Computed values

Li2WO4-IV (C2/c), (100) surface, 9.8 Å film by r²SCAN+D3(BJ) => conduction band minimum below the vacuum level 1.73 eV
tetragonal CsCdAs (100) surface (P4/nmm, No. 129), 13.8 Å slab by r2SCAN meta-GGA => conduction band minimum below the vacuum level 2.19 eV